Calculated properties

HSE06 gives an O-vacancy defect near the SiO<sub>2</sub>/Si(001) interface, structure 3 (2.0 Å into the amorphous SiO2 from interface 1, total charge +1, reaction: among the atoms of Si-H-Si, a step that breaks Si-H and forms Si-Si and O-H) (remark: one path at one site in one model; a more direct path may be much lower; not checked against measurements) a barrier for the forward reaction of 2.72 eV.